Calculated properties

Q: What does RPA+ on HSE06's orbitals give for interstitial In (In_{i}) diffusion in hafnium dioxide (HfO2) (monoclinic, q=+3) (remark: this method missed its lab check)?
A: The migration barrier (within the (-1 0 2) plane) is 2.53 eV.

Task: estimate the r2SCAN result for the (1 0 1) face of AuGaLaMg2 (I4mm, no. 107) (top layer Mg, then Ga).
Answer: work function 3.54 eV